Simulation summary

With HSE06, we obtain for pyrochlore Nd2Zr2O7 (remark: 4f levels left out) a calculated band gap of 5.12 eV. With HSE06, we obtain for As1 Ga2 Se4 (space group P4/nnc) a calculated band gap of 2.17 eV. With r2SCAN+U, we obtain for F9 Fe10 O11 (space group P1) a calculated band gap of 0.29 eV. Calculations on potassium thallium scandium fluoride (K2TlSc3F12) (space group R-3m) with HSE06 yield a calculated band gap of 6.49 eV.